Formula  Space group  Method  Energy loss at the strongest EEL peak by time-dependent density functional theory [eV]
orthorhombic Al2SiSeS4  Imm2  time-dependent r2SCAN  18.8